Q: What does r2SCAN give for cubic Zr$_{6}$PtBi (Pm-3, #200)?
A: The intensity reflection coefficient at 450 nm is 58 %, the intensity reflection coefficient at 550 nm is 67 %, the intensity reflection coefficient at 633 nm is 73 % and the intensity reflection coefficient at 650 nm is 73 %.

Task: estimate the r2SCAN result for tetragonal La$_{2}$Ir$_{3}$PdSb$_{4}$ (P-4m2, #115).
Answer: intensity reflection coefficient at 450 nm 39 %, intensity reflection coefficient at 550 nm 40 %, intensity reflection coefficient at 633 nm 40 % and intensity reflection coefficient at 650 nm 42 %

Task: estimate the r2SCAN+rVV10 result for rhombohedral SrCaNiZn (R3m, #160).
Answer: intensity reflection coefficient at 450 nm 52 %, intensity reflection coefficient at 550 nm 63 %, intensity reflection coefficient at 633 nm 60 % and intensity reflection coefficient at 650 nm 61 %

Q: What does r2SCAN give for triclinic NiCu$_{2}$Zn$_{9}$ (P-1, #2)?
A: The intensity reflection coefficient at 450 nm is 67 %, the intensity reflection coefficient at 550 nm is 70 %, the intensity reflection coefficient at 633 nm is 70 % and the intensity reflection coefficient at 650 nm is 70 %.

Task: estimate the r2SCAN result for SrAg6Sn6 (Immm).
Answer: intensity reflection coefficient at 450 nm 67 %, intensity reflection coefficient at 550 nm 69 %, intensity reflection coefficient at 633 nm 68 % and intensity reflection coefficient at 650 nm 68 %

Task: estimate the r2SCAN result for rhombohedral Fe$_{3}$Rh$_{4}$Zn (R-3m, #166).
Answer: intensity reflection coefficient at 450 nm 62 %, intensity reflection coefficient at 550 nm 59 %, intensity reflection coefficient at 633 nm 58 % and intensity reflection coefficient at 650 nm 59 %

Task: estimate the r2SCAN result for orthorhombic Y$_{2}$PtGe$_{3}$ (Fmmm, #69).
Answer: intensity reflection coefficient at 450 nm 48 %, intensity reflection coefficient at 550 nm 51 %, intensity reflection coefficient at 633 nm 52 % and intensity reflection coefficient at 650 nm 51 %

Task: estimate the r2SCAN result for monoclinic La$_{2}$Ru$_{2}$CP$_{2}$ (C2/m, #12).
Answer: intensity reflection coefficient at 450 nm 42 %, intensity reflection coefficient at 550 nm 47 %, intensity reflection coefficient at 633 nm 51 % and intensity reflection coefficient at 650 nm 51 %

Q: What does r2SCAN+rVV10 give for Ag5GeTe6 (C2/m)?
A: The intensity reflection coefficient at 450 nm is 37 %, the intensity reflection coefficient at 550 nm is 41 %, the intensity reflection coefficient at 633 nm is 49 % and the intensity reflection coefficient at 650 nm is 52 %.

Task: estimate the r2SCAN result for hexagonal Pd$_{2}$CuZn$_{3}$Al$_{3}$ (P-62m, #189).
Answer: intensity reflection coefficient at 450 nm 62 %, intensity reflection coefficient at 550 nm 64 %, intensity reflection coefficient at 633 nm 66 % and intensity reflection coefficient at 650 nm 66 %

Q: What does r2SCAN give for tetragonal TiMn$_{2}$B$_{2}$ (I4/mmm, #139)?
A: The intensity reflection coefficient at 450 nm is 56 %, the intensity reflection coefficient at 550 nm is 58 %, the intensity reflection coefficient at 633 nm is 54 % and the intensity reflection coefficient at 650 nm is 54 %.

Q: What does r2SCAN give for orthorhombic Y$_{2}$Zn$_{3}$ (Immm, #71)?
A: The intensity reflection coefficient at 450 nm is 44 %, the intensity reflection coefficient at 550 nm is 58 %, the intensity reflection coefficient at 633 nm is 66 % and the intensity reflection coefficient at 650 nm is 66 %.

Q: What does r2SCAN give for orthorhombic Hf$_{2}$ZrIn$_{3}$ (Cmmm, #65)?
A: The intensity reflection coefficient at 450 nm is 45 %, the intensity reflection coefficient at 550 nm is 47 %, the intensity reflection coefficient at 633 nm is 49 % and the intensity reflection coefficient at 650 nm is 49 %.

Q: What does r2SCAN give for orthorhombic Zr$_{2}$NiAl$_{5}$ (Pbam, #55)?
A: The intensity reflection coefficient at 450 nm is 49 %, the intensity reflection coefficient at 550 nm is 50 %, the intensity reflection coefficient at 633 nm is 51 % and the intensity reflection coefficient at 650 nm is 51 %.

Q: What does r2SCAN give for orthorhombic Ba$_{3}$Sn$_{5}$ (Cmcm, #63)?
A: The intensity reflection coefficient at 450 nm is 50 %, the intensity reflection coefficient at 550 nm is 49 %, the intensity reflection coefficient at 633 nm is 48 % and the intensity reflection coefficient at 650 nm is 47 %.

Q: What does r2SCAN give for trigonal La$_{3}$Cu$_{2}$Zn$_{2}$P$_{4}$ (P-3m1, #164)?
A: The intensity reflection coefficient at 450 nm is 37 %, the intensity reflection coefficient at 550 nm is 37 %, the intensity reflection coefficient at 633 nm is 40 % and the intensity reflection coefficient at 650 nm is 40 %.

Q: What does r2SCAN give for monoclinic Nb$_{2}$Rh$_{2}$Pd (C2/m, #12)?
A: The intensity reflection coefficient at 450 nm is 59 %, the intensity reflection coefficient at 550 nm is 60 %, the intensity reflection coefficient at 633 nm is 60 % and the intensity reflection coefficient at 650 nm is 60 %.

Task: estimate the r2SCAN result for monoclinic MgAg$_{2}$Au$_{8}$ (C2/m, #12).
Answer: intensity reflection coefficient at 450 nm 42 %, intensity reflection coefficient at 550 nm 81 %, intensity reflection coefficient at 633 nm 88 % and intensity reflection coefficient at 650 nm 89 %

Q: What does r2SCAN give for YVGe (P4/nmm)?
A: The intensity reflection coefficient at 450 nm is 46 %, the intensity reflection coefficient at 550 nm is 47 %, the intensity reflection coefficient at 633 nm is 51 % and the intensity reflection coefficient at 650 nm is 51 %.

Task: estimate the r2SCAN result for tetragonal Y$_{3}$Zn$_{2}$Al (P4/mmm, #123).
Answer: intensity reflection coefficient at 450 nm 53 %, intensity reflection coefficient at 550 nm 54 %, intensity reflection coefficient at 633 nm 55 % and intensity reflection coefficient at 650 nm 55 %

Q: What does r2SCAN give for Y3Ir8Cu (R3m)?
A: The intensity reflection coefficient at 450 nm is 66 %, the intensity reflection coefficient at 550 nm is 69 %, the intensity reflection coefficient at 633 nm is 69 % and the intensity reflection coefficient at 650 nm is 69 %.

Task: estimate the r2SCAN result for Ta2CuGa3 (P63/mmc).
Answer: intensity reflection coefficient at 450 nm 49 %, intensity reflection coefficient at 550 nm 52 %, intensity reflection coefficient at 633 nm 50 % and intensity reflection coefficient at 650 nm 50 %

Task: estimate the r2SCAN result for tetragonal Sr$_{2}$MgAg$_{3}$Ge$_{4}$ (P-4m2, #115).
Answer: intensity reflection coefficient at 450 nm 37 %, intensity reflection coefficient at 550 nm 36 %, intensity reflection coefficient at 633 nm 53 % and intensity reflection coefficient at 650 nm 57 %

Task: estimate the r2SCAN result for orthorhombic Y$_{2}$NiPtAl$_{4}$ (Amm2, #38).
Answer: intensity reflection coefficient at 450 nm 52 %, intensity reflection coefficient at 550 nm 54 %, intensity reflection coefficient at 633 nm 56 % and intensity reflection coefficient at 650 nm 57 %